First-principles data

formula  symmetry  case  lab value  method  result
ordered ZnSn0.5Ge0.5S3  R3  -  -  r2SCAN+D3(BJ)  lattice constant a 6.232 Å; c-axis lattice parameter 17.84 Å; ρ_calc 4.270 g/cc; average nearest-neighbour interatomic distance 2.304 Å
Ag1 Au1 Ni6  P4/mmm  spins ferromagnetic  -  DFT (PBEsol)  lattice constant a 3.640 Å; c-axis lattice parameter 7.244 Å; ρ_calc 11.37 g/cc; average nearest-neighbour interatomic distance 2.566 Å
Hf1 Nb1 Sn1 Ti1  P4mm  -  -  r2SCAN meta-GGA  lattice constant a 3.515 Å; c-axis lattice parameter 6.317 Å; ρ_calc 9.320 g/cc; average nearest-neighbour interatomic distance 2.904 Å; shortest Sn–neighbor distance in the first coordination shell 2.944 Å; longest Sn bond length in the first coordination shell 3.515 Å
Nb1 W6  C2/m  -  -  r2SCAN meta-GGA  lattice constant a 18.33 Å; b 4.510 Å; c-axis lattice parameter 2.756 Å; ρ_calc 17.52 g/cc; average nearest-neighbour interatomic distance 2.735 Å; ∠(a, c) of the conventional cell 95.68 degrees
indium metal  Im-3m  -  In (distorted ccp, I4/mmm): density 7.31 g/cm³  r2SCAN meta-GGA  lattice constant a 3.759 Å; ρ_calc 7.177 g/cc; average nearest-neighbour interatomic distance 3.256 Å
LiAgIn2Se4  I-4  -  -  HSE06 hybrid DFT  lattice constant a 6.091 Å; c-axis lattice parameter 11.78 Å; ρ_calc 5.017 g/cc; average nearest-neighbour interatomic distance 2.589 Å; shortest In–neighbor distance in the first coordination shell 2.598 Å; longest In bond length in the first coordination shell 2.601 Å
ordered Hf0.8Ti0.2SeTe  P3m1  -1.5% uniaxial strain along [1-100]  -  r2SCAN+rVV10  lattice constant a 3.777 Å; c-axis lattice parameter 32.67 Å; ρ_calc 7.320 g/cc; average nearest-neighbour interatomic distance 2.718 Å; shortest Se–neighbor distance in the first coordination shell 2.557 Å; longest Se bond length in the first coordination shell 2.682 Å
C2 Cl4 N3 P1  Cmcm  at 0.5 GPa  -  HSE06+D3  lattice constant a 7.105 Å; b 12.78 Å; c-axis lattice parameter 8.604 Å; ρ_calc 2.030 g/cc; average nearest-neighbour interatomic distance 1.552 Å; shortest P–neighbor distance in the first coordination shell 1.607 Å